DFT results

third transition state in the aqueous cleavage of the In-O bond of [In(OH)3-OSi(OH)3]⁻ (a cluster model of a silicate of In) by H2O2 (keeping its O-O bond), 3 further explicit waters, etchant at 1 mol/L, a path on which the metal first binds the new group; at this point: In-O breaks | ωB97M-V/SMD//B3LYP-D4 | Wiberg bond order between the central In and the leaving O 0.07 | IAO charge on the central In atom 1.57 e | charge of the departing O atom in the intrinsic atomic orbital basis -0.92 e
first saddle point along the In–O bond-breaking path for In(OH)2(H2O)-OIn(OH)2(H2O) (In2O3 cluster model) + HF + H3O⁺ in water, 3 further explicit waters, etchant at 1 mol/L, its parts already together, a path on which the metal first binds the new group; at this point: In-F forms | ωB97M-V/SMD//B3LYP-D4 | Wiberg bond order between the central In and the leaving O 0.44 | IAO charge on the central In atom 1.66 e | charge of the departing O atom in the intrinsic atomic orbital basis -0.89 e | Wiberg bond index of the forming In–F bond 0.10
the intermediate in the aqueous cleavage of the In-O bond of In(OH)2(H2O)-OIn(OH)2(H2O) (a cluster model of In2O3) by HF2⁻ with NH4⁺, 3 further explicit waters, etchant at 1 mol/L, its parts already together, a path on which the metal first binds the new group; at this point: with the bond whole and a new group other than water on the metal | ωB97M-V/SMD//B3LYP-D4 | Wiberg bond order between the central In and the leaving O 0.38 | IAO charge on the central In atom 1.59 e | charge of the departing O atom in the intrinsic atomic orbital basis -0.90 e | WBI(In–F, new bond) 0.35
intermediate in the aqueous cleavage of the In-O bond of In(OH)F(H2O)-OIn(OH)2(H2O) (a cluster model of In2O3) by HF with H3O⁺, 3 further explicit waters, etchant at 1 mol/L, its parts already together, a path on which the metal first binds the new group; at this point: with the bond whole and a new group other than water on the metal | ωB97M-V/SMD//B3LYP-D4 | Wiberg bond order between the central In and the leaving O 0.36 | IAO charge on the central In atom 1.65 e | charge of the departing O atom in the intrinsic atomic orbital basis -0.87 e
the second intermediate in the aqueous cleavage of the In-O bond of In(OH)2(H2O)-OSi(OH)3 (a cluster model of a silicate of In) by HF, 3 further explicit waters, etchant at 1 mol/L, a path on which the metal first binds the new group; at this point: with the bond whole and a new group other than water on the metal | ωB97M-V/SMD//B3LYP-D4 | Wiberg bond order between the central In and the leaving O 0.22 | IAO charge on the central In atom 1.60 e | charge of the departing O atom in the intrinsic atomic orbital basis -0.89 e | WBI(In–F, new bond) 0.43
In2O3 cluster model In(OH)F(H2O)-OIn(OH)2(H2O) in the intermediate state of its In–O bond-breaking reaction with HCl in water, 3 further explicit waters, etchant at 1 mol/L, its parts already together, a path on which the metal first binds the new group; at this point: with the bond whole and a new group other than water on the metal | ωB97M-V/SMD//B3LYP-D4 | Wiberg bond order between the central In and the leaving O 0.35 | IAO charge on the central In atom 1.49 e | charge of the departing O atom in the intrinsic atomic orbital basis -0.91 e | WBI(In–Cl, new bond) 0.65
the second transition state in the aqueous cleavage of the In-O bond of In(OH)2(H2O)-OIn(OH)2(H2O) (a cluster model of In2O3) by NH2OH (by its O), 3 further explicit waters, etchant at 1 mol/L, a path on which the metal first binds the new group; at this point: H transfer | ωB97M-V/SMD//B3LYP-D4 | Wiberg bond order between the central In and the leaving O 0.37 | IAO charge on the central In atom 1.56 e | charge of the departing O atom in the intrinsic atomic orbital basis -0.91 e
transition state in the aqueous cleavage of the In-O bond of [In(OH)3-OSi(OH)3]⁻ (a cluster model of a silicate of In) by water, 3 further explicit waters, in pure water, hydrolysis; at this point: In-O breaks | ωB97M-V/SMD//B3LYP-D4 | Wiberg bond order between the central In and the leaving O 0.06 | IAO charge on the central In atom 1.58 e | charge of the departing O atom in the intrinsic atomic orbital basis -0.93 e